Computed values

Compound, Symmetry, Theory, Electronic density of states near the Fermi level (within about 0.2 eV) [states/eV per atom], Spin polarization near the Fermi level [%], Largest single-site spin moment (m_max) [μB], lab value
D019 Fe₃Ga, No. 194, MS-PBEl, 0.540, -45.22, 2.307, "Fe3Ga (Fm-3m): ordered moment = 2.18 μB (for Fe, 298 K, site D)"